First-principles data

[r2SCAN+rVV10] Sn2GaMnS5 in Cmc2_1: monolayer E_vac − E_VBM = 5.84 eV, E_vac − E_CBM (monolayer) = 4.99 eV, layer thickness between outermost atomic planes = 13.26 Å, bulk interlayer spacing = 9.05 Å, shortest interlayer contact = 3.16 Å
[r2SCAN+rVV10] Gd2GeAt2 in P-3m1: monolayer E_vac − E_VBM = 4.63 eV, E_vac − E_CBM (monolayer) = 4.20 eV, layer thickness between outermost atomic planes = 7.39 Å, strain ε of the layer when freed from the bulk = 0.0 %, bulk interlayer spacing = 10.91 Å, shortest interlayer contact = 4.30 Å
[r2SCAN+U+rVV10] W2MnCl10 in C2/c: monolayer E_vac − E_VBM = 6.81 eV, E_vac − E_CBM (monolayer) = 5.96 eV, layer thickness between outermost atomic planes = 2.98 Å, strain ε of the layer when freed from the bulk = 0.2 %, bulk interlayer spacing = 5.79 Å, shortest interlayer contact = 3.57 Å
[r2SCAN+rVV10] ScSb2S4Br in C2/m: monolayer E_vac − E_VBM = 6.05 eV, E_vac − E_CBM (monolayer) = 4.23 eV, layer thickness between outermost atomic planes = 4.56 Å, bulk interlayer spacing = 5.83 Å, shortest interlayer contact = 3.37 Å
[r2SCAN+rVV10] Sn2CaF6 in P-1: monolayer E_vac − E_VBM = 6.18 eV, E_vac − E_CBM (monolayer) = 1.84 eV, layer thickness between outermost atomic planes = 7.05 Å, bulk interlayer spacing = 9.27 Å, shortest interlayer contact = 2.60 Å
[r2SCAN+rVV10] Na2IrH7 in C2/c: monolayer E_vac − E_VBM = 5.71 eV, E_vac − E_CBM (monolayer) = 0.58 eV, layer thickness between outermost atomic planes = 2.77 Å, bulk interlayer spacing = 4.72 Å, shortest interlayer contact = 2.64 Å
[r2SCAN+rVV10] NaTl2TaS4 in Pmn21: monolayer E_vac − E_VBM = 5.41 eV, E_vac − E_CBM (monolayer) = 2.50 eV, layer thickness between outermost atomic planes = 6.40 Å, bulk interlayer spacing = 9.31 Å, shortest interlayer contact = 3.35 Å
[r2SCAN+rVV10] LaS2Br2 in C2/m: monolayer E_vac − E_VBM = 6.79 eV, E_vac − E_CBM (monolayer) = 4.94 eV, layer thickness between outermost atomic planes = 3.77 Å, bulk interlayer spacing = 6.46 Å, shortest interlayer contact = 3.73 Å